Relaxed structures from a DFT study of interstitial Si at the Si core of the basal 90° Shockley partial in SiC (P63mc)

They can include metastable forms and reference structures, such as a clean host or a free molecule. Learned potentials proposed many of the starting structures, and made any amorphous part.

The defect in the dipole's cell (C448Si449, charge +2), relaxed in r2SCAN:
897
Lattice="19.5304 -20.1947 -1.4829 17.7455 20.1947 1.5496 0 0 12.3107" pbc="T T T"
C 7.012 -2.982 -0.083
Si 5.337 -2.255 -0.1
C 19.12 -17.963 -0.023
Si 20.921 -17.34 -0.028
C 15.721 -15.383 0.003
C 20.993 -15.447 -0.005
Si 17.491 -14.775 0.002
Si 22.786 -14.825 -0.001
C 17.509 -12.892 0.019
C 22.818 -12.921 0.023
Si 15.742 -12.269 0.023
Si 21.047 -12.284 0.023
Si 26.39 -12.317 0.045
C 10.426 -10.424 0.029
C 15.734 -10.395 0.037
C 21.05 -10.39 0.039
C 26.396 -10.397 0.049
Si 13.961 -9.778 0.038
Si 19.271 -9.757 0.041
Si 24.615 -9.753 0.046
C 8.645 -7.957 0.007
Si 10.417 -7.358 0.04
Si 6.934 -4.854 -0.031
Si 28.15 -4.593 0.034
C 33.703 -2.789 0.02
C 28.106 -2.601 -0.007
Si 31.928 -2.111 0.016
C 13.937 -7.902 0.053
C 19.244 -7.863 0.057
C 24.606 -7.834 0.057
C 29.965 -7.817 0.056
Si 15.691 -7.258 0.06
Si 21.014 -7.233 0.059
Si 26.387 -7.189 0.058
C 10.409 -5.511 0.062
C 15.638 -5.376 0.081
C 20.958 -5.34 0.074
C 26.363 -5.263 0.063
C 31.789 -5.28 0.056
Si 12.134 -4.819 0.083
Si 17.384 -4.727 0.081
Si 22.723 -4.7 0.075
C 12.081 -2.935 0.128
C 17.271 -2.835 0.1
C 22.605 -2.804 0.089
Si 15.474 -2.218 0.115
Si 20.774 -2.189 0.092
Si 26.167 -2.105 0.063
C 15.251 -0.333 0.141
C 20.554 -0.305 0.102
C 25.758 -0.242 0.136
Si 18.75 0.323 0.106
Si 23.972 0.366 0.119
Si 10.318 -2.409 0.155
Si 13.422 0.279 0.192
C 9.896 -0.575 0.451
C 8.311 -0.56 1.102
Si 29.471 0.6 1.064
Si 7.891 -2.393 1.442
C 2.941 -0.318 1.418
Si 4.769 0.292 1.368
C 4.946 2.184 1.433
Si 6.785 2.767 1.439
Si 18.281 -17.319 1.524
C 23.664 -15.47 1.534
C 18.344 -15.431 1.538
Si 14.847 -14.763 1.546
Si 20.127 -14.805 1.54
Si 7.764 -7.352 1.54
C 7.778 -5.498 1.523
C 4.439 -2.877 1.451
Si 2.719 -2.214 1.456
Si 34.669 -2.176 1.54
C 34.897 -0.279 1.504
Si 36.709 0.341 1.51
Si 31.637 0.531 1.498
C 31.676 2.388 1.543
Si 33.438 2.948 1.539
C 6.825 4.676 1.495
Si 10.426 10.439 1.545
C 15.797 12.316 1.536
C 21.098 12.282 1.536
Si 17.583 12.933 1.532
Si 22.87 12.885 1.537
Si 12.231 12.99 1.544
C 17.642 14.828 1.513
C 22.908 14.761 1.514
Si 14.087 15.501 1.52
Si 19.436 15.452 1.506
C 19.556 17.35 1.476
Si 17.816 17.998 1.481
C 14.857 -12.889 1.56
C 20.156 -12.909 1.559
C 25.49 -12.946 1.577
Si 13.092 -12.268 1.562
Si 18.391 -12.273 1.562
Si 23.715 -12.297 1.567
C 13.085 -10.408 1.573
C 18.388 -10.389 1.578
C 23.722 -10.392 1.581
Si 11.31 -9.807 1.571
Si 16.612 -9.762 1.58
Si 21.939 -9.756 1.581
Si 27.287 -9.752 1.592
C 11.298 -7.949 1.579
C 16.583 -7.875 1.596
C 21.92 -7.852 1.595
C 27.286 -7.82 1.596
Si 13.049 -7.298 1.594
Si 18.346 -7.242 1.599
Si 23.696 -7.218 1.599
Si 29.069 -7.175 1.592
C 13.014 -5.426 1.618
C 18.287 -5.355 1.616
C 23.652 -5.315 1.611
C 29.06 -5.226 1.589
Si 9.54 -4.919 1.602
Si 14.746 -4.752 1.624
Si 20.043 -4.716 1.617
Si 25.428 -4.663 1.613
Si 30.868 -4.606 1.58
C 19.925 -2.821 1.633
C 25.333 -2.753 1.63
C 30.866 -2.61 1.567
Si 18.114 -2.201 1.64
Si 23.458 -2.166 1.633
Si 28.894 -2.075 1.631
Si 21.384 0.337 1.643
C 10.51 2.085 1.646
C 15.932 2.203 1.641
C 21.233 2.228 1.623
C 26.444 2.299 1.618
Si 12.302 2.77 1.643
Si 17.69 2.839 1.627
Si 22.963 2.88 1.62
Si 28.141 2.985 1.601
C 12.236 4.674 1.601
C 17.609 4.728 1.602
C 22.914 4.759 1.598
C 28.182 4.827 1.574
Si 8.63 5.287 1.56
Si 14.017 5.334 1.598
Si 19.371 5.367 1.597
Si 24.653 5.43 1.592
Si 29.951 5.444 1.564
C 8.637 7.22 1.555
C 13.99 7.243 1.576
C 19.335 7.259 1.579
C 24.64 7.295 1.579
C 29.951 7.308 1.572
Si 12.202 7.866 1.569
Si 17.553 7.882 1.575
Si 22.863 7.895 1.577
Si 28.178 7.917 1.573
C 12.203 9.784 1.553
C 17.547 9.774 1.557
C 22.854 9.763 1.563
Si 15.773 10.411 1.553
Si 21.085 10.397 1.556
Si 26.394 10.378 1.569
C 9.557 -3.089 1.665
C 14.646 -2.86 1.652
Si 12.863 -2.26 1.676
C 17.912 -0.316 1.652
C 23.179 -0.287 1.656
Si 16.096 0.31 1.671
Si 26.524 0.409 1.682
C 12.574 -0.378 1.758
Si 10.703 0.185 1.89
C 28.228 -0.271 1.984
Si 7.497 0.206 2.748
C 5.625 -0.361 2.879
Si 6.934 -4.854 3.047
C 7.012 -2.982 2.995
Si 5.336 -2.255 2.977
C 32.301 -0.238 3.032
Si 2.09 0.323 2.965
C 7.69 2.105 2.968
C 2.254 2.215 2.989
Si 4.069 2.827 2.98
Si 5.937 5.332 3.035
C 20.289 14.807 3.049
Si 22.071 15.421 3.044
Si 16.777 15.469 3.047
C 16.891 17.369 3.024
C 19.125 -17.965 3.058
Si 20.923 -17.341 3.052
C 15.699 -15.418 3.08
C 20.994 -15.448 3.074
Si 17.478 -14.792 3.08
Si 22.787 -14.826 3.078
C 17.502 -12.903 3.096
C 22.818 -12.921 3.102
Si 15.74 -12.27 3.101
Si 21.047 -12.284 3.101
Si 26.39 -12.318 3.123
C 10.425 -10.418 3.107
C 15.734 -10.396 3.116
C 21.05 -10.39 3.117
C 26.396 -10.399 3.127
Si 13.961 -9.777 3.116
Si 19.271 -9.757 3.12
Si 24.613 -9.756 3.124
C 8.645 -7.955 3.085
C 13.936 -7.902 3.131
C 19.244 -7.863 3.135
C 24.603 -7.841 3.135
C 29.967 -7.823 3.129
Si 10.416 -7.358 3.118
Si 15.691 -7.258 3.138
Si 21.014 -7.233 3.137
Si 26.382 -7.199 3.139
C 10.409 -5.511 3.14
C 31.795 -5.288 3.1
C 33.717 -2.796 3.077
Si 31.949 -2.124 3.075
Si 34.104 0.367 3.054
C 34.24 2.257 3.074
C 29.009 2.383 3.145
Si 9.547 2.692 3.138
Si 25.553 2.957 3.143
Si 30.795 2.962 3.102
C 9.53 4.627 3.117
C 14.932 4.712 3.143
C 20.27 4.737 3.14
C 25.544 4.816 3.121
C 30.814 4.82 3.103
Si 11.32 5.297 3.13
Si 16.703 5.356 3.137
Si 22.021 5.384 3.135
Si 27.292 5.465 3.111
C 11.31 7.223 3.109
C 16.668 7.255 3.117
C 21.992 7.266 3.118
C 27.293 7.318 3.11
Si 9.53 7.864 3.094
Si 14.881 7.876 3.112
Si 20.214 7.885 3.115
Si 25.515 7.912 3.114
C 9.534 9.79 3.083
C 14.878 9.778 3.094
C 20.205 9.767 3.097
C 25.509 9.768 3.108
Si 13.101 10.421 3.088
Si 18.435 10.405 3.092
Si 23.734 10.385 3.099
C 13.121 12.339 3.074
C 18.456 12.301 3.073
C 23.737 12.256 3.081
Si 20.233 12.918 3.071
Si 14.917 12.951 3.071
C 14.969 14.852 3.053
C 15.638 -5.376 3.158
C 20.959 -5.34 3.153
C 26.354 -5.282 3.152
Si 12.134 -4.819 3.161
Si 17.383 -4.728 3.159
Si 22.724 -4.7 3.156
Si 28.145 -4.639 3.159
C 12.081 -2.935 3.206
C 17.269 -2.836 3.178
C 22.61 -2.802 3.176
C 28.089 -2.718 3.199
Si 10.318 -2.409 3.232
Si 15.473 -2.219 3.193
Si 20.777 -2.19 3.174
Si 26.172 -2.113 3.2
C 15.248 -0.334 3.219
C 20.568 -0.305 3.19
C 25.763 -0.235 3.238
Si 18.756 0.324 3.189
Si 23.991 0.366 3.2
C 13.242 2.171 3.194
C 18.596 2.216 3.169
C 23.851 2.256 3.157
Si 15.013 2.82 3.175
Si 20.343 2.853 3.161
Si 13.421 0.279 3.269
C 9.896 -0.575 3.529
Si 28.672 0.586 3.506
C 8.31 -0.56 4.179
Si 4.769 0.292 4.446
C 4.439 -2.877 4.528
Si 7.89 -2.393 4.52
Si 2.719 -2.214 4.533
C 2.941 -0.318 4.495
C 4.947 2.184 4.511
Si 6.785 2.767 4.517
C 18.021 19.895 4.531
Si 18.272 -17.326 4.6
C 23.664 -15.471 4.612
C 18.338 -15.437 4.615
Si 14.841 -14.772 4.621
Si 20.123 -14.808 4.616
C 14.855 -12.895 4.637
C 20.154 -12.911 4.636
Si 13.093 -12.266 4.641
Si 18.387 -12.279 4.639
Si 23.715 -12.297 4.646
Si 7.764 -7.351 4.618
C 7.777 -5.497 4.601
C 31.015 -2.774 4.635
Si 34.677 -2.184 4.614
Si 29.226 -2.125 4.644
C 29.804 -0.268 4.578
C 34.916 -0.288 4.592
Si 36.718 0.337 4.593
Si 31.53 0.39 4.577
C 31.613 2.276 4.619
Si 33.397 2.896 4.616
C 6.825 4.676 4.572
Si 8.63 5.286 4.638
Si 29.95 5.466 4.641
C 8.637 7.22 4.632
Si 12.203 7.865 4.646
C 12.204 9.782 4.628
C 17.547 9.774 4.634
C 22.854 9.764 4.64
Si 10.427 10.436 4.621
Si 15.773 10.411 4.629
Si 21.085 10.397 4.633
Si 26.393 10.381 4.646
C 15.796 12.315 4.611
C 21.098 12.282 4.614
Si 17.583 12.933 4.608
Si 22.869 12.887 4.614
Si 12.233 12.984 4.603
C 17.643 14.827 4.588
C 22.907 14.762 4.591
Si 14.092 15.495 4.586
Si 19.436 15.452 4.582
C 19.557 17.35 4.551
Si 17.817 17.998 4.555
C 25.49 -12.946 4.655
C 13.085 -10.406 4.652
C 18.387 -10.393 4.655
C 23.722 -10.392 4.66
Si 11.309 -9.807 4.65
Si 16.612 -9.763 4.658
Si 21.939 -9.757 4.66
Si 27.288 -9.756 4.67
C 11.297 -7.949 4.658
C 16.582 -7.876 4.674
C 21.92 -7.853 4.674
C 27.291 -7.827 4.674
Si 13.049 -7.298 4.672
Si 18.345 -7.243 4.677
Si 23.696 -7.219 4.677
Si 29.079 -7.194 4.676
C 13.014 -5.426 4.696
C 18.286 -5.356 4.694
C 23.651 -5.317 4.692
C 29.095 -5.267 4.674
Si 9.54 -4.919 4.68
Si 14.745 -4.752 4.702
Si 20.042 -4.717 4.695
Si 25.426 -4.664 4.698
Si 30.929 -4.677 4.655
C 9.556 -3.089 4.743
C 14.646 -2.86 4.73
C 19.922 -2.823 4.71
C 25.324 -2.756 4.733
Si 18.112 -2.202 4.717
Si 23.465 -2.166 4.722
C 17.91 -0.317 4.728
Si 16.095 0.31 4.748
Si 21.405 0.339 4.732
Si 26.587 0.581 4.724
C 10.51 2.085 4.724
C 15.932 2.203 4.718
C 21.242 2.229 4.703
C 26.409 2.424 4.696
Si 12.301 2.77 4.72
Si 17.691 2.84 4.705
Si 22.973 2.88 4.695
Si 28.139 3.07 4.661
C 12.236 4.674 4.678
C 17.61 4.728 4.68
C 22.918 4.759 4.676
C 28.175 4.89 4.654
Si 14.018 5.334 4.676
Si 19.371 5.368 4.675
Si 24.657 5.429 4.666
C 13.99 7.243 4.654
C 19.336 7.259 4.656
C 24.642 7.295 4.654
C 29.953 7.324 4.651
Si 17.554 7.882 4.652
Si 22.864 7.895 4.654
Si 28.177 7.925 4.652
Si 12.862 -2.26 4.754
C 12.573 -0.378 4.835
C 23.221 -0.281 4.753
Si 10.703 0.185 4.967
Si 7.497 0.206 5.826
C 5.625 -0.361 5.957
Si 2.093 0.322 6.045
Si 29.027 0.55 5.989
C 7.69 2.104 6.046
C 19.122 -17.967 6.134
Si 20.921 -17.343 6.129
Si 6.934 -4.854 6.125
C 7.012 -2.982 6.072
Si 5.336 -2.255 6.055
C 32.318 -0.27 6.11
Si 34.099 0.35 6.135
C 2.255 2.214 6.068
C 34.23 2.242 6.15
Si 4.069 2.827 6.059
Si 5.937 5.331 6.113
C 13.12 12.34 6.146
Si 14.917 12.948 6.145
Si 20.233 12.918 6.148
C 14.971 14.847 6.126
C 20.288 14.807 6.126
Si 22.071 15.421 6.121
Si 16.78 15.466 6.123
C 16.897 17.365 6.098
C 15.695 -15.423 6.155
C 20.992 -15.449 6.151
Si 17.474 -14.796 6.156
Si 22.786 -14.826 6.155
C 17.5 -12.906 6.174
C 22.817 -12.922 6.179
Si 15.739 -12.273 6.178
Si 21.045 -12.285 6.179
Si 26.39 -12.318 6.201
C 10.426 -10.42 6.188
C 15.733 -10.397 6.193
C 21.05 -10.391 6.195
C 26.397 -10.399 6.206
Si 13.961 -9.778 6.195
Si 19.27 -9.759 6.197
Si 24.617 -9.754 6.202
C 8.645 -7.956 6.163
C 13.936 -7.902 6.209
C 19.244 -7.864 6.213
C 24.61 -7.834 6.212
C 29.973 -7.835 6.213
Si 10.416 -7.358 6.196
Si 15.69 -7.258 6.215
Si 21.014 -7.234 6.215
Si 26.393 -7.192 6.214
C 10.409 -5.511 6.218
C 15.637 -5.376 6.236
C 20.956 -5.342 6.23
C 26.378 -5.266 6.223
C 31.815 -5.321 6.195
Si 12.134 -4.82 6.238
Si 17.382 -4.728 6.237
Si 22.721 -4.701 6.232
Si 28.178 -4.61 6.202
C 22.601 -2.805 6.25
C 33.751 -2.815 6.164
C 28.182 -2.631 6.182
Si 20.773 -2.192 6.25
Si 31.995 -2.161 6.16
Si 26.25 -2.094 6.244
C 18.598 2.216 6.245
C 23.863 2.265 6.24
C 28.992 2.378 6.16
Si 9.547 2.692 6.215
Si 20.344 2.854 6.237
Si 25.551 2.987 6.238
Si 30.787 2.95 6.155
C 9.53 4.627 6.195
C 14.932 4.712 6.22
C 20.271 4.738 6.216
C 25.541 4.839 6.214
C 30.809 4.813 6.17
Si 11.321 5.297 6.208
Si 16.704 5.356 6.214
Si 22.022 5.385 6.212
Si 27.289 5.485 6.195
C 11.311 7.222 6.187
C 16.668 7.255 6.194
C 21.994 7.267 6.195
C 27.291 7.333 6.194
Si 9.531 7.863 6.172
Si 14.881 7.876 6.19
Si 20.214 7.886 6.192
Si 25.513 7.917 6.193
C 9.536 9.788 6.161
C 14.879 9.778 6.171
C 20.205 9.768 6.175
C 25.507 9.772 6.185
Si 13.102 10.42 6.164
Si 18.435 10.405 6.17
Si 23.733 10.387 6.177
C 18.455 12.301 6.15
C 23.736 12.257 6.159
C 12.081 -2.935 6.284
C 17.268 -2.836 6.255
Si 10.318 -2.409 6.31
Si 15.472 -2.219 6.27
C 15.247 -0.334 6.296
C 20.562 -0.307 6.259
C 25.981 -0.2 6.325
Si 13.421 0.279 6.347
Si 18.754 0.324 6.262
Si 24.071 0.386 6.278
C 13.242 2.171 6.271
Si 15.013 2.82 6.253
C 9.896 -0.575 6.606
C 8.31 -0.56 7.257
C 29.679 -0.231 7.47
Si 4.77 0.292 7.524
C 4.439 -2.878 7.607
Si 7.89 -2.393 7.598
Si 2.718 -2.214 7.612
C 2.942 -0.319 7.575
Si 31.482 0.383 7.613
C 4.947 2.183 7.589
Si 6.786 2.767 7.595
C 19.559 17.348 7.629
Si 17.82 17.995 7.634
C 18.028 19.892 7.612
Si 18.267 -17.326 7.674
C 23.664 -15.471 7.689
C 18.336 -15.438 7.692
Si 14.841 -14.772 7.696
Si 20.122 -14.809 7.693
C 14.857 -12.895 7.714
C 20.153 -12.911 7.713
C 25.49 -12.946 7.732
Si 13.092 -12.271 7.717
Si 18.387 -12.279 7.716
Si 23.715 -12.297 7.723
C 13.085 -10.41 7.73
C 18.386 -10.393 7.732
C 23.723 -10.391 7.736
Si 11.31 -9.808 7.729
Si 16.612 -9.763 7.734
Si 21.94 -9.756 7.736
Si 27.289 -9.754 7.747
C 11.298 -7.949 7.736
Si 7.764 -7.352 7.696
Si 13.049 -7.298 7.75
Si 29.078 -7.186 7.748
C 7.778 -5.498 7.678
C 29.093 -5.247 7.74
Si 30.929 -4.672 7.732
C 31.011 -2.764 7.708
Si 34.689 -2.187 7.697
Si 29.221 -2.09 7.675
C 34.923 -0.292 7.67
Si 36.719 0.335 7.672
C 31.598 2.271 7.679
Si 33.384 2.889 7.686
Si 28.149 3.032 7.719
C 6.825 4.676 7.65
C 28.179 4.866 7.717
Si 8.63 5.286 7.716
Si 24.653 5.441 7.748
Si 29.95 5.456 7.714
C 8.637 7.22 7.71
C 13.991 7.242 7.731
C 19.336 7.259 7.733
C 24.64 7.303 7.736
C 29.953 7.317 7.726
Si 12.204 7.864 7.724
Si 17.554 7.882 7.73
Si 22.862 7.898 7.733
Si 28.179 7.922 7.734
C 12.207 9.78 7.707
C 17.547 9.774 7.712
C 22.853 9.766 7.718
Si 10.43 10.43 7.702
Si 15.773 10.41 7.707
Si 21.084 10.398 7.712
Si 26.393 10.379 7.725
C 15.795 12.314 7.689
C 21.097 12.283 7.692
Si 17.582 12.932 7.686
Si 22.869 12.886 7.693
Si 12.241 12.968 7.69
C 17.642 14.826 7.666
C 22.907 14.761 7.669
Si 14.106 15.48 7.669
Si 19.437 15.451 7.66
C 16.582 -7.876 7.751
C 21.922 -7.851 7.75
C 27.293 -7.824 7.751
Si 18.345 -7.243 7.754
Si 23.7 -7.215 7.753
C 13.014 -5.426 7.773
C 18.285 -5.356 7.771
C 23.657 -5.312 7.764
Si 9.54 -4.919 7.758
Si 14.745 -4.752 7.779
Si 20.04 -4.717 7.772
Si 25.435 -4.656 7.761
C 9.556 -3.089 7.821
C 14.646 -2.86 7.808
C 19.919 -2.824 7.786
C 25.347 -2.745 7.77
Si 12.862 -2.26 7.832
Si 18.111 -2.202 7.793
Si 23.472 -2.166 7.778
C 17.909 -0.317 7.803
C 23.225 -0.283 7.79
Si 16.095 0.31 7.824
Si 21.405 0.339 7.786
C 10.51 2.085 7.802
C 15.932 2.203 7.795
C 21.241 2.229 7.776
C 26.42 2.397 7.778
Si 12.301 2.77 7.798
Si 17.691 2.84 7.781
Si 22.97 2.882 7.775
C 12.236 4.674 7.756
C 17.61 4.728 7.757
C 22.917 4.761 7.754
Si 14.018 5.333 7.754
Si 19.372 5.368 7.752
C 12.573 -0.378 7.913
Si 10.703 0.185 8.045
Si 26.626 0.555 7.96
Si 7.497 0.206 8.904
Si 28.843 0.537 8.873
C 5.626 -0.361 9.035
Si 5.336 -2.255 9.133
Si 2.092 0.321 9.124
C 7.69 2.104 9.124
C 2.255 2.214 9.145
Si 4.069 2.826 9.136
C 19.12 -17.966 9.209
Si 20.92 -17.342 9.204
C 15.695 -15.421 9.232
C 20.993 -15.449 9.227
Si 17.476 -14.794 9.234
Si 22.786 -14.826 9.232
C 8.645 -7.957 9.241
Si 6.934 -4.854 9.202
C 7.012 -2.982 9.15
C 33.744 -2.81 9.241
C 28.153 -2.622 9.228
Si 31.984 -2.154 9.231
C 32.29 -0.264 9.158
Si 34.082 0.353 9.194
C 34.222 2.243 9.221
C 29.014 2.373 9.219
Si 30.777 2.949 9.219
C 30.814 4.812 9.244
Si 5.937 5.331 9.191
C 9.535 9.787 9.24
C 14.88 9.776 9.25
Si 13.104 10.416 9.245
Si 18.434 10.405 9.248
C 13.125 12.331 9.233
C 18.454 12.301 9.229
C 23.737 12.255 9.236
Si 14.919 12.944 9.228
Si 20.232 12.918 9.227
C 14.976 14.842 9.212
C 20.287 14.807 9.205
Si 22.07 15.421 9.2
Si 16.783 15.464 9.204
C 16.906 17.362 9.181
C 17.501 -12.904 9.252
C 22.817 -12.921 9.256
Si 15.74 -12.271 9.254
Si 21.046 -12.285 9.255
Si 26.39 -12.317 9.278
C 10.426 -10.425 9.265
C 15.734 -10.396 9.27
C 21.05 -10.39 9.271
C 26.397 -10.398 9.283
Si 13.961 -9.779 9.272
Si 19.271 -9.758 9.273
Si 24.616 -9.753 9.279
C 13.936 -7.903 9.287
C 19.244 -7.863 9.289
C 24.609 -7.834 9.289
C 29.97 -7.825 9.29
Si 10.416 -7.358 9.274
Si 15.69 -7.258 9.293
Si 21.015 -7.233 9.291
Si 26.391 -7.189 9.29
C 10.409 -5.511 9.295
C 15.637 -5.376 9.314
C 20.958 -5.34 9.306
C 26.371 -5.263 9.295
C 31.811 -5.314 9.276
Si 12.134 -4.819 9.316
Si 17.383 -4.728 9.314
Si 22.724 -4.699 9.305
Si 28.165 -4.6 9.265
C 17.268 -2.836 9.333
C 22.606 -2.801 9.314
Si 15.472 -2.219 9.348
Si 20.775 -2.19 9.321
Si 26.198 -2.098 9.315
C 20.567 -0.304 9.326
Si 18.755 0.324 9.335
Si 23.99 0.368 9.347
C 13.242 2.171 9.349
C 18.597 2.216 9.322
C 23.851 2.26 9.317
Si 9.547 2.692 9.293
Si 15.013 2.82 9.33
Si 20.343 2.853 9.314
Si 25.542 2.988 9.304
C 9.53 4.627 9.273
C 14.932 4.712 9.298
C 20.271 4.738 9.294
C 25.54 4.835 9.289
Si 11.321 5.298 9.286
Si 16.704 5.356 9.292
Si 22.021 5.385 9.29
Si 27.3 5.452 9.272
C 11.311 7.223 9.265
C 16.669 7.254 9.272
C 21.993 7.267 9.274
C 27.297 7.309 9.274
Si 9.531 7.863 9.25
Si 14.882 7.875 9.268
Si 20.214 7.886 9.27
Si 25.517 7.908 9.275
C 20.204 9.768 9.253
C 25.51 9.765 9.265
Si 23.735 10.384 9.255
C 12.081 -2.935 9.361
Si 10.318 -2.409 9.388
C 15.248 -0.334 9.374
C 25.774 -0.236 9.391
Si 13.421 0.279 9.424
C 9.896 -0.575 9.684
C 8.311 -0.56 10.335
C 29.711 -0.284 10.299
Si 4.77 0.292 10.602
Si 18.273 -17.321 10.749
C 4.44 -2.877 10.684
Si 7.89 -2.393 10.676
Si 2.719 -2.214 10.69
Si 29.21 -2.11 10.713
C 2.942 -0.319 10.653
C 34.903 -0.286 10.739
Si 36.711 0.337 10.746
Si 31.45 0.392 10.657
C 4.947 2.183 10.666
C 31.593 2.277 10.75
Si 6.786 2.767 10.673
C 6.825 4.676 10.728
C 17.642 14.827 10.748
C 22.907 14.761 10.747
Si 14.103 15.484 10.748
Si 19.436 15.451 10.74
C 19.558 17.348 10.711
Si 17.818 17.996 10.716
C 18.027 19.892 10.692
C 23.664 -15.471 10.767
C 18.341 -15.432 10.769
Si 14.85 -14.764 10.776
Si 20.125 -14.806 10.769
C 14.857 -12.891 10.791
C 20.156 -12.909 10.79
C 25.49 -12.945 10.81
Si 13.091 -12.273 10.795
Si 18.39 -12.274 10.792
Si 23.715 -12.296 10.8
C 13.084 -10.411 10.807
C 18.388 -10.389 10.808
C 23.722 -10.39 10.814
Si 11.31 -9.809 10.805
Si 16.612 -9.762 10.812
Si 21.939 -9.756 10.814
Si 27.288 -9.751 10.825
C 11.298 -7.95 10.813
C 16.583 -7.875 10.829
C 21.92 -7.853 10.828
C 27.29 -7.819 10.828
Si 7.764 -7.352 10.773
Si 13.049 -7.298 10.827
Si 18.346 -7.242 10.831
Si 23.696 -7.218 10.83
Si 29.073 -7.176 10.824
C 7.778 -5.498 10.756
C 18.287 -5.355 10.849
C 23.65 -5.316 10.841
C 29.083 -5.231 10.814
Si 9.54 -4.919 10.835
Si 20.043 -4.716 10.848
Si 25.424 -4.663 10.837
Si 30.921 -4.661 10.81
C 25.317 -2.762 10.842
C 31.001 -2.754 10.786
Si 34.668 -2.181 10.779
C 26.4 2.397 10.847
Si 33.385 2.892 10.759
Si 28.156 2.968 10.782
C 12.236 4.674 10.834
C 17.61 4.728 10.835
C 22.916 4.759 10.833
C 28.192 4.815 10.812
Si 8.63 5.287 10.794
Si 14.018 5.334 10.831
Si 19.371 5.367 10.83
Si 24.656 5.427 10.831
Si 29.953 5.447 10.788
C 8.637 7.22 10.788
C 13.991 7.243 10.809
C 19.336 7.259 10.811
C 24.641 7.292 10.816
C 29.952 7.309 10.803
Si 12.203 7.866 10.803
Si 17.554 7.882 10.808
Si 22.864 7.894 10.811
Si 28.179 7.916 10.811
C 12.205 9.783 10.787
C 17.547 9.774 10.791
C 22.855 9.763 10.796
Si 10.428 10.435 10.779
Si 15.773 10.411 10.787
Si 21.085 10.397 10.789
Si 26.395 10.377 10.803
C 15.795 12.315 10.771
C 21.098 12.282 10.769
Si 17.582 12.933 10.766
Si 22.87 12.885 10.77
Si 12.24 12.973 10.77
C 13.014 -5.426 10.851
Si 14.746 -4.752 10.857
C 9.557 -3.089 10.898
C 14.646 -2.86 10.886
C 19.925 -2.821 10.862
Si 12.863 -2.26 10.909
Si 18.114 -2.201 10.87
Si 23.453 -2.166 10.856
C 17.912 -0.316 10.879
C 23.178 -0.283 10.881
Si 16.096 0.31 10.901
Si 21.383 0.338 10.872
Si 26.439 0.545 10.926
C 10.51 2.085 10.879
C 15.931 2.203 10.873
C 21.235 2.229 10.856
Si 12.302 2.77 10.876
Si 17.69 2.839 10.859
Si 22.966 2.88 10.854
C 12.574 -0.378 10.991
Si 10.704 0.185 11.123
Si 28.612 0.396 11.465
Si 7.497 0.206 11.982
C 5.626 -0.361 12.112
C 32.257 -0.231 12.233
Si 2.09 0.323 12.199
C 7.69 2.104 12.202
C 2.253 2.215 12.221
Si 4.068 2.827 12.213
Si 34.077 0.366 12.264
C 34.228 2.256 12.298
Si 30.824 2.967 12.301
C 30.816 4.818 12.324
Si 5.937 5.332 12.268
Si 27.299 5.443 12.349
C 11.31 7.223 12.343
C 16.668 7.255 12.35
C 27.297 7.302 12.347
Si 9.53 7.864 12.328
Si 14.881 7.876 12.346
Si 20.213 7.885 12.348
C 9.535 9.791 12.317
C 14.878 9.779 12.328
C 20.205 9.767 12.331
C 25.511 9.764 12.342
Si 13.101 10.423 12.326
Si 18.435 10.405 12.326
Si 23.736 10.383 12.332
C 13.119 12.343 12.316
C 18.455 12.301 12.307
C 23.738 12.254 12.314
Si 20.233 12.918 12.304
Si 14.916 12.951 12.309
C 20.289 14.807 12.283
C 14.968 14.851 12.295
Si 22.071 15.421 12.277
Si 16.777 15.467 12.285
C 16.891 17.367 12.263
C 13.242 2.171 12.427
C 18.594 2.216 12.4
C 23.85 2.256 12.397
C 29.046 2.282 12.379
Si 9.547 2.692 12.371
Si 15.013 2.82 12.408
Si 20.34 2.854 12.393
Si 25.554 2.954 12.4
C 9.53 4.627 12.35
C 14.932 4.712 12.376
C 20.269 4.738 12.372
C 25.545 4.811 12.375
Si 11.321 5.298 12.364
Si 16.704 5.356 12.37
Si 22.019 5.384 12.368
C 21.992 7.266 12.351
Si 25.518 7.907 12.35
C 18.021 19.894 13.766
